When triclinic bismuth nickelate is calculated with r2SCAN+U, the density is 8.87 g/cm³ and the energy above competing phases is 26 meV/atom. When scheelite strontium tungstate (I4₁/a, tetragonal) is calculated with r2SCAN+rVV10, the density is 6.45 g/cm³, the energy above competing phases is -106 meV/atom and the cohesive energy is 6.55 eV/atom. In the lab, it shows a density of 6.372 g/cm³ (tetragonal, X-ray). When F48 Ge7 Pb8 V1 (P1̄, triclinic) is calculated with r2SCAN meta-GGA, the density is 5.73 g/cm³, the energy above competing phases is 5 meV/atom and the cohesive energy is 4.22 eV/atom. When Bi5 Pt3 Sn1 (P31m, trigonal) is calculated with r2SCAN meta-GGA, the density is 12.36 g/cm³, the energy above competing phases is 81 meV/atom, the cohesive energy is 3.76 eV/atom and the states at Fermi level is 0.41 per eV per atom. When In1 Sr1 (Cmcm, orthorhombic) is calculated with r2SCAN meta-GGA, the density is 4.75 g/cm³, the energy above competing phases is -25 meV/atom, the cohesive energy is 2.66 eV/atom and the states at Fermi level is 0.47 per eV per atom. When C2 Ti1 V2 (Immm, orthorhombic) is calculated with DFT (PBEsol), the density is 5.33 g/cm³, the energy above competing phases is 6 meV/atom and the states at Fermi level is 0.38 per eV per atom. We ran r2SCAN meta-GGA on Ag1 N48 W23 (C2, monoclinic) and found that its density is 5.51 g/cm³ and its cohesive energy is 5.92 eV/atom. When Ge3 Ti5 (P6₃/mcm, hexagonal) is calculated with DFT (PBEsol), the density is 6.06 g/cm³, the energy above competing phases is -43 meV/atom and the states at Fermi level is 0.59 per eV per atom. We ran r2SCAN meta-GGA on Na1 Si4 Y1 (I4̄m2, tetragonal) and found that its density is 3.17 g/cm³, its energy above competing phases is 89 meV/atom, its cohesive energy is 4.23 eV/atom and its states at Fermi level is 0.24 per eV per atom. We ran r2SCAN+U on monoclinic double perovskite strontium cobalt tungstate and found that its density is 6.83 g/cm³ and its energy above competing phases is -39 meV/atom. We ran r2SCAN meta-GGA on Mo1 O4 Sn1 (I4₁md, tetragonal) and found that its density is 6.54 g/cm³, its energy above competing phases is 70 meV/atom, its cohesive energy is 5.27 eV/atom and its states at Fermi level is 0.12 per eV per atom. When Hf1 Mg2 N6 Ta3 (P6₃/mcm, hexagonal) is calculated with r2SCAN meta-GGA, the density is 11.28 g/cm³, the energy above competing phases is -19 meV/atom, the cohesive energy is 6.72 eV/atom and the states at Fermi level is 0.19 per eV per atom. We ran r2SCAN+rVV10 on KAlSb4 (Pnma) and found that its density is 4.65 g/cm³, its energy above competing phases is -21 meV/atom and its cohesive energy is 2.93 eV/atom. We ran r2SCAN meta-GGA on Rh2 Te2 Y7 (Imm2, orthorhombic) and found that its density is 6.04 g/cm³, its energy above competing phases is -14 meV/atom, its cohesive energy is 4.99 eV/atom and its states at Fermi level is 0.66 per eV per atom. We ran r2SCAN meta-GGA on Bi3 Ga1 Pd12 (P4/mmm, tetragonal) and found that its density is 12.34 g/cm³, its energy above competing phases is 14 meV/atom, its cohesive energy is 3.96 eV/atom and its states at Fermi level is 0.48 per eV per atom. We ran r2SCAN+rVV10 on cerium tetraboride (P4/mbm, tetragonal) and found that its density is 5.83 g/cm³, its energy above competing phases is -94 meV/atom, its cohesive energy is 6.58 eV/atom and its states at Fermi level is 0.56 per eV per atom. Measurements on it find a density of 5.74 g/cm³ (tetragonal, pycnometry). We ran r2SCAN meta-GGA on Al2 As2 Sr1 (P6₃/mmc, hexagonal) and found that its density is 3.91 g/cm³, its energy above competing phases is 48 meV/atom and its cohesive energy is 3.76 eV/atom. When Cu3 Ge1 Mg2 (P6₃/mmc, hexagonal) is calculated with r2SCAN meta-GGA, the density is 5.96 g/cm³, the energy above competing phases is -36 meV/atom, the cohesive energy is 3.38 eV/atom and the states at Fermi level is 0.21 per eV per atom. When Ca3 O12 Sr1 V4 (Pm, monoclinic) is calculated with r2SCAN+U, the density is 4.57 g/cm³ and the energy above competing phases is 20 meV/atom. When Br1 Cr1 Ho1 O4 (C2/m, monoclinic) is calculated with r2SCAN+rVV10, the density is 5.33 g/cm³ and the energy above competing phases is 20 meV/atom. We ran r2SCANh on Pb16Tm7LuSb8O48 (C2) and found that its density is 9.49 g/cm³ and its energy above competing phases is 23 meV/atom. We ran r2SCAN meta-GGA on Nb1 O48 Si15 Zn16 (P1, triclinic) and found that its density is 4.33 g/cm³, its energy above competing phases is 52 meV/atom and its cohesive energy is 5.39 eV/atom. When 4Ha-tantalum diselenide is calculated with r2SCAN+rVV10, the density is 8.42 g/cm³, the energy above competing phases is -68 meV/atom and the states at Fermi level is 0.45 per eV per atom. Measurements on TaSe2 (P-6m2) find a density of 8.665 g/cm³ (4Ha). We ran r2SCAN meta-GGA on Ruddlesden-Popper Sr₃Cr₂O₇ (I4/mmm, tetragonal) and found that its density is 5.47 g/cm³, its energy above competing phases is 10 meV/atom, its cohesive energy is 5.44 eV/atom and its states at Fermi level is 0.41 per eV per atom. When InVO4 (Cmcm) is calculated with r2SCAN+U, the density is 4.69 g/cm³ and the energy above competing phases is -44 meV/atom. Experimentally, InVO4 (phase not stated) has a density of 4.61 g/cm³ (crystalline phase). When B1 Lu1 Pt2 (P6₂22, hexagonal) is calculated with r2SCAN meta-GGA, the density is 15.17 g/cm³, the energy above competing phases is -77 meV/atom, the cohesive energy is 6.55 eV/atom and the states at Fermi level is 0.19 per eV per atom. When Gd1 Nb2 O6 (P1̄, triclinic) is calculated with r2SCAN+rVV10, the density is 5.94 g/cm³, the energy above competing phases is 102 meV/atom and the cohesive energy is 7.04 eV/atom. We ran r2SCAN+rVV10 on Ce2 In1 (P6₃/mmc, hexagonal) and found that its density is 7.44 g/cm³, its energy above competing phases is 14 meV/atom and its cohesive energy is 4.15 eV/atom. When O12 Te3 W1 (P1̄, triclinic) is calculated with r2SCAN meta-GGA, the density is 6.72 g/cm³, the energy above competing phases is 11 meV/atom and the cohesive energy is 4.32 eV/atom. When In2 Te1 (P3̄m1, trigonal) is calculated with r2SCAN meta-GGA, the density is 5.54 g/cm³, the cohesive energy is 2.61 eV/atom and the states at Fermi level is 0.21 per eV per atom. In experiments on In2 Te1 (phase not stated), the density is 6.47 g/cm³. When Fe31 Ga16 Ti16 (I4̄3m, cubic) (non-spin-polarized) is calculated with r2SCAN meta-GGA, the density is 7.82 g/cm³, the cohesive energy is 4.34 eV/atom and the states at Fermi level is 1.179 per eV per atom. When alpha-sodium metavanadate is calculated with r2SCAN meta-GGA, the density is 2.92 g/cm³, the energy above competing phases is -45 meV/atom and the cohesive energy is 5.36 eV/atom. Measurements on it find a density of 2.91 g/cm³ (α, monoclinic, single crystal, calculated from measured cell, X-ray density).